Computed values

r2SCAN+rVV10 run on clean Rh(111) surface, surface Rh atom (bonded to H and 9 Rh, and to C of the adsorbate; level with the adsorbate-free surface's top heavy atom) beside intact adsorbed MgCp2, coverage 1.01 per nm² (remark: partly dissociated, with a bond stretched by over 18%; at best metastable, as a reacted form is lower) finished: d(Rh–H) = 1.93 Å, d_min(Rh–Rh) = 2.64 Å, longest Rh–Rh bond = 2.75 Å, length of the Rh-C bond to the adsorbed species = 2.21 Å